4-layer GaS with AbbA BccB CbbC AccA stacking, registry given bottom first, anions in caps | LDA (remark: not checked against measurements) | interlayer spacing between layers 1 and 2 from the bottom (nearest atomic planes): 3.015 Å | interlayer spacing between layers 2 and 3 from the bottom (nearest atomic planes): 3.059 Å | interlayer spacing between layers 3 and 4 from the bottom (nearest atomic planes): 3.015 Å